DFT results

Task: estimate the r2SCAN result for an In atom (bonded to 5 O; 3.10 Å from the defect) at interstitial H (charge -1; as H on metal; nearest metals In at 1.9 Å, In at 2.0 Å, In at 2.9 Å, In at 3.1 Å and In at 3.1 Å) in amorphous In2O3 (a-In2O3) (remark: such values missed their lab check, which had only other elements; a learned potential made the glass; usually not the lowest form at this charge).
Answer: ¹¹⁵In C_Q 314 MHz and asymmetry parameter of the nuclear quadrupole interaction 0.58

Task: estimate the LAK on r2SCAN geometries result for an In atom (bonded to 6 O; 3.47 Å from the defect) at interstitial H (charge -1; as a hydroxyl; nearest metals Ga at 2.2 Å, In at 2.6 Å, In at 2.6 Å, Zn at 2.9 Å and In at 3.4 Å) in InGaZnO4 (amorphous, quench rate = 270 K/ps) (remark: such values missed their lab check, which had only other elements; a learned potential made the glass; it may ionize in a larger cell; metals trap two of the electrons, and in HSE06 such forms are almost never as stable as charge +1; the sign means little, as η is near 1).
Answer: ¹¹⁵In C_Q 194 MHz

Q: What does r2SCAN give for an In atom (bonded to 6 O; to 5 O without the defect; 2.34 Å from the defect) at interstitial H (charge -1; as a hydroxyl; nearest metals In at 2.3 Å, Zn at 2.4 Å, In at 2.5 Å, Zn at 2.5 Å and In at 2.7 Å) in a-InGaZnO (In:Ga:Zn = 4:1:1) (remark: such values missed their lab check, which had only other elements; a learned potential made the glass; it may ionize in a larger cell; metals trap two of the electrons, and in HSE06 such forms are almost never as stable as charge +1; the sign means little, as η is near 1)?
A: The ¹¹⁵In C_Q is -245 MHz and the asymmetry parameter of the nuclear quadrupole interaction is 0.98.

Q: What does LAK on r2SCAN geometries give for an In atom (bonded to 5 O; 3.76 Å from the defect) at interstitial H (charge +1; as a hydroxyl; nearest metals Zn at 2.2 Å, Zn at 2.5 Å, In at 2.6 Å, In at 2.7 Å and Ga at 2.9 Å) in a-InGaZnO (In:Ga:Zn = 5:1:6) (remark: such values missed their lab check, which had only other elements; a learned potential made the glass; the sign means little, as η is near 1)?
A: The ¹¹⁵In C_Q is 172 MHz.

Q: What does HSE06 on r2SCAN geometries give for an In atom (bonded to 6 O; 3.75 Å from the defect) at interstitial H (charge -1; as H on metal; nearest metals Zn at 1.6 Å, In at 2.0 Å, Zn at 2.8 Å, Zn at 3.5 Å and Zn at 3.6 Å) in a-InGaZnO (In:Ga:Zn = 2:1:2) (remark: such values missed their lab check, which had only other elements; a learned potential made the glass; usually not the lowest form at this charge)?
A: The ¹¹⁵In C_Q is 316 MHz.

Q: What does HSE06 on r2SCAN geometries give for an In atom (bonded to 6 O and 1 H; to 6 O without the defect; 2.30 Å from the defect) at an O vacancy holding one H (charge -1; as H on metal; the missing O was bonded to 3 In; nearest metals In at 1.7 Å, In at 2.1 Å, In at 2.3 Å, Ga at 3.0 Å and Zn at 3.1 Å) in a-InGaZnO (In:Ga:Zn = 4:2:3) (remark: such values missed their lab check, which had only other elements; a learned potential made the glass; it may ionize in a larger cell; metals trap two of the electrons, and in HSE06 such forms are almost never as stable as charge +1)?
A: The ¹¹⁵In C_Q is -207 MHz.

Task: estimate the r2SCAN result for an In atom (bonded to 5 O; 3.18 Å from the defect) at an O vacancy (charge +2; the missing O was bonded to 2 In and 2 Zn; nearest metals Zn at 2.2 Å, Zn at 2.4 Å, In at 2.5 Å, In at 2.7 Å and Ga at 2.9 Å) in a-InGaZnO (In:Ga:Zn = 2:1:1) (remark: such values missed their lab check, which had only other elements; a learned potential made the glass; includes a lasting rearrangement of the glass; the sign means little, as η is near 1).
Answer: ¹¹⁵In C_Q 267 MHz and asymmetry parameter of the nuclear quadrupole interaction 0.97

Task: estimate the HSE06 on r2SCAN geometries result for an In atom (bonded to 5 O; 3.18 Å from the defect) at interstitial H (charge +1; as a hydroxyl; nearest metals In at 2.6 Å, In at 2.6 Å, In at 3.0 Å, In at 3.1 Å and In at 3.2 Å) in a-InGaZnO (In:Ga:Zn = 10:1:1) (remark: such values missed their lab check, which had only other elements; a learned potential made the glass; includes a lasting rearrangement of the glass).
Answer: ¹¹⁵In C_Q -79 MHz

Task: estimate the r2SCAN result for an In atom (bonded to 5 O; 3.95 Å from the defect) at interstitial H (charge -1; as a hydroxyl; nearest metals Ga at 2.5 Å, Ga at 2.6 Å, Zn at 2.6 Å, In at 2.8 Å and Ga at 2.8 Å) in a-InGaZnO (In:Ga:Zn = 1:2:1) (remark: such values missed their lab check, which had only other elements; a learned potential made the glass; it may ionize in a larger cell; metals trap two of the electrons, and in HSE06 such forms are almost never as stable as charge +1).
Answer: ¹¹⁵In C_Q -312 MHz and asymmetry parameter of the nuclear quadrupole interaction 0.17

Task: estimate the r2SCAN result for an In atom (bonded to 6 O at 2.06 to 2.61 Å) in a-InGaZnO (In:Ga:Zn = 2:2:1) (defect-free, melt-quenched sample 6) (remark: such values missed their lab check, which had only other elements; a learned potential made the glass).
Answer: ¹¹⁵In C_Q 298 MHz and asymmetry parameter of the nuclear quadrupole interaction 0.51

Q: What does HSE06 on r2SCAN geometries give for an In atom (with a share of the trapped electrons; neighbours O at 2.19, 2.20, 2.27, 2.40 and 2.57 Å; nearest metal In at 2.99 Å; 1.76 Å from the defect) at an O vacancy (charge 0; the missing O was bonded to 4 In; nearest metals In at 1.8 Å, In at 2.0 Å, In at 2.8 Å, In at 2.8 Å and In at 3.7 Å) in amorphous InZnO_x (In/Zn = 5/1) (remark: such values missed their lab check, which had only other elements; a learned potential made the glass; the structure isn't a minimum in HSE06; it may ionize in a larger cell; includes a lasting rearrangement of the glass)?
A: The ¹¹⁵In C_Q is 211 MHz and the asymmetry parameter of the nuclear quadrupole interaction is 0.57.

Q: What does HSE06 on r2SCAN geometries give for an In atom (with a share of the trapped electrons; neighbours O at 2.11, 2.20, 2.20, 2.22 and 2.49 Å; nearest metal In at 2.84 Å; 2.12 Å from the defect) at an O vacancy (charge 0; the missing O was bonded to 3 In and 1 Ga; nearest metals In at 2.0 Å, In at 2.1 Å, In at 2.3 Å, Ga at 2.6 Å and In at 3.5 Å) in a-InGaZnO (In:Ga:Zn = 5:1:3) (remark: such values missed their lab check, which had only other elements; a learned potential made the glass; it may ionize in a larger cell; the sign means little, as η is near 1)?
A: The ¹¹⁵In C_Q is -212 MHz and the asymmetry parameter of the nuclear quadrupole interaction is 0.85.

Q: What does HSE06 on r2SCAN geometries give for an In atom (bonded to 6 O; 3.01 Å from the defect) at interstitial H (charge -1; as a hydroxyl; nearest metals Ga at 2.4 Å, Ga at 2.5 Å, In at 2.7 Å, Ga at 2.8 Å and In at 3.0 Å) in amorphous InGaO_x (In/Ga = 3/1) (remark: such values missed their lab check, which had only other elements; a learned potential made the glass; it may ionize in a larger cell; metals trap two of the electrons, and in HSE06 such forms are almost never as stable as charge +1; includes a lasting rearrangement of the glass)?
A: The ¹¹⁵In C_Q is 226 MHz.

Q: What does r2SCAN with semicore states give for an In atom (bonded to 5 O at 2.05 to 2.59 Å) in amorphous InZnO_x (In/Zn = 1/1) (defect-free, melt-quenched sample 2) (remark: such values missed their lab check, which had only other elements; a learned potential made the glass)?
A: The ¹¹⁵In C_Q is -224 MHz.

Task: estimate the r2SCAN result for an In atom (bonded to 5 O at 2.08 to 2.19 Å) in a-InGaZnO (In:Ga:Zn = 3:2:1) (defect-free, melt-quenched sample 1) (remark: such values missed their lab check, which had only other elements; a learned potential made the glass).
Answer: ¹¹⁵In C_Q 188 MHz and asymmetry parameter of the nuclear quadrupole interaction 0.77

Task: estimate the LAK on r2SCAN geometries result for an In atom (bonded to 5 O; 2.71 Å from the defect) at interstitial H (charge -1; as a hydroxyl; nearest metals In at 2.7 Å, In at 2.7 Å, In at 2.9 Å, In at 3.0 Å and Ga at 3.0 Å) in amorphous In-Ga-Zn oxide (In:Ga:Zn = 3:1:1) (remark: such values missed their lab check, which had only other elements; a learned potential made the glass; metals trap two of the electrons, and in HSE06 such forms are almost never as stable as charge +1).
Answer: ¹¹⁵In C_Q 266 MHz